Simulation summary

According to DFT-r2SCAN, the (111) surface plane of CaF<sub>2</sub> (Fm-3m, No. 225) has an ionization energy of 8.5 eV. In the lab, CaF2 (Fm-3m) shows an ionisation energy of 11.96 eV (printed as work function, Fermi energy plus half the gap).
According to DFT-r2SCAN, Cs<sub>6</sub>Rb<sub>3</sub>Al<sub>3</sub>H<sub>4</sub>F<sub>14</sub> (Immm, No. 71) has an E<sub>f</sub> of -2.7 eV/atom.